According to rev-vdW-DF2, the reaction Al(CH3O)(CH3)2* → Al(CH3O)(CH3)* + CH3* on Al-terminated D023-ZrAl3(110) (remark: this method puts whole depositions too far uphill) has a ΔE_rxn (species adsorbed separately) of -0.10 eV. According to RPBE//rev-vdW-DF2, the surface reaction cyclo[CH(CH3)CH2CH2CH2CH2]* -> cyclo[C(CH3)CH2CH2CH2CH2]* + H* on Si-terminated ZrSi2(021) (cell setting with c < a < b) (remark: not checked against measurements) has a ΔE_rxn (species adsorbed separately) of 0.01 eV. According to r2SCAN+rVV10//rev-vdW-DF2, the reaction AlH(Cp)* → AlH* + (Cp)* on Al/Cu-terminated θ-CuAl2(101) (remark: this method puts whole depositions too far uphill) has a ΔE_rxn (species adsorbed separately) of 0.13 eV. According to RPBE//rev-vdW-DF2, the conversion of surface-bound HCOOH to surface-bound HCOO and one H adatom on Rh(111) with acac preadsorbed at an areal density of 1.9 nm⁻² (1.57 nm² cell, acac: acetylacetonate) (remark: not checked against measurements) has a ΔE_rxn (species adsorbed separately) of -0.25 eV. At the RPBE//rev-vdW-DF2 level, the CH3* → CH2* + H* step on NiSi(111) with Ni/Si termination and a CH3 precoverage of 5.2 nm⁻² (simulation cell of 1.16 nm² in the surface plane) (remark: not checked against measurements; the layer rearranges into a higher form than its reference, and a lower one may exist) shows a ΔE_rxn (species adsorbed separately) of 0.45 eV. According to r2SCAN+rVV10//rev-vdW-DF2, CH3C(O)2CHC(CH2)O* + O* → CH3C(O)2CHC(CH)O* + OH* on Ir(100) (remark: not checked against measurements) has a ΔE_rxn (species adsorbed separately) of -0.05 eV. According to rev-vdW-DF2, HF* → F* + H* on Si-terminated Mo3Si(110) with 17.7 F/nm² preadsorbed (simulation cell of 1.35 nm² in the surface plane) (remark: not checked against measurements; the surface itself rearranges; the layer rearranges into a higher form than its reference, and a lower one may exist) has a ΔE_rxn (species adsorbed separately) of 0.34 eV. According to RPBE//rev-vdW-DF2, the reaction iPr-dad* + O* → CH3CH(CH3)NCHCHNC(CH3)CH3* + OH* on Ni(111) (iPr-dad: 1,4-diisopropyl-1,4-diazabutadiene) (remark: not checked against measurements) has a ΔE_rxn (species adsorbed separately) of -0.01 eV. According to rev-vdW-DF2//r2SCAN+rVV10, the etch step *RuF3 + *F → RuF4(g) (the Ru is an adatom, and takes F from the terrace) on RuAl(110) with 1.0 F per nm² on its terrace (lateral cell area of 1.00 nm²) (remark: not checked against measurements; its electronic state is in doubt; r2SCAN+rVV10's magnetism here may be an artefact) has an E_rxn to the adsorbed product state of 1.00 eV and a reaction energy to the adsorbed product in its lowest form found of 0.54 eV. According to optB88-vdW//rev-vdW-DF2, the reaction Ru(dmbd)(CO)3* + O* → Ru(dmbd)(CO)2* + CO2* on Ru(10-15) (dmbd: 2,3-dimethylbutadiene) (remark: this method puts whole depositions too far uphill; a bond is so stretched that an adsorbate may be little more than its pieces) has a ΔE_rxn (species adsorbed separately) of -0.07 eV. At the r2SCAN on r2SCAN+rVV10 geometries level, the reaction La-O + HCl → La-Cl + H-O of one molecule with one La-O bond in non-crystalline La2O3 (at one 2.78 Å bond picked for a low transition state and for a low product, with the attacked La bonded to 7 O, and the leaving O to 4 La at angles of 83°, 103° and 163° to the bond) (remark: the same calculation in r2SCAN+rVV10 missed its lab check on reaction energies; a learned potential made the glass; other bonds change too; the search is unsure in glasses with a metal; the molecule falls apart with no barrier; counted from a lower form of the glass) shows an energy of the product minus that of the free molecule plus the empty glass of -2.52 eV. At the r2SCAN+rVV10//rev-vdW-DF2 level, the reaction Ni(acac)2* → Ni(CH3C(O)CHC(CH2)O)(acac)* + H* on Al-terminated NiAl(100) (acac: acetylacetonate) (remark: this method puts whole depositions too far uphill) shows a ΔE_rxn (species adsorbed separately) of -0.54 eV.